* wurtzite GaN, In_Ga–N_i pair, net spin 1 μB at charge +2 and 2 μB at charge +1: r2SCAN (remark: the pair isn't bound at some charges; one charge would lose its carrier to a band; such barriers missed their lab check, and real ones can be far lower) classical thermal barrier for electron capture from the 1D configuration-coordinate model, starting charge state +2 0.62 eV, classical hole capture barrier at charge +1 from the configuration coordinate diagram 0.20 eV
* amorphous indium gallium zinc oxide with an atomic ratio of In:Ga:Zn = 1:3:2, O atom (bonded to 2 Ga and 1 Zn at 1.81 to 1.97 Å), defect-free, quenched sample 6: HSE06 on r²SCAN geometries (remark: such values missed their lab check; a learned potential made the glass) C_Q (e²qQ/h) of ¹⁷O 6.24 MHz
* H-covered InN(0001) surface, reaction H2O(g) + H* → OH* + H2(g) (exchange with a surface group; the molecule's H atom bonds to the surface group's H atom, and the rest of the molecule stays on the surface) at a surface In atom, H on three top atoms in four, 1.30 nm² cell: RPBE//r²SCAN+rVV10 (remark: not checked against measurements) activation energy with respect to the adsorbed reactant 0.63 eV, ETS relative to separated reactants 0.07 eV, reverse barrier height with respect to the products in their adsorbed state 0.27 eV
* one Se atom on free-standing graphene with a V6 pore whose 6 edge carbons are each capped by one H: rev-vdW-DF2 on r²SCAN+rVV10 geometries (remark: r2SCAN+rVV10 missed the one such barrier measured; the atom probably desorbs more easily than it passes; partly strain, at r2SCAN+rVV10's lattice constant) penetration barrier through the sheet from the landing site 1.09 eV